Q: What does SCAN give for TiNiCo6 (Fm-3m, no. 225) (remark: doubtful: it includes the strain energy of another functional's geometry)?
A: The energy of mixing from TiCo3 and NiCo3 in the Pm-3m structure is 51.44 meV/atom.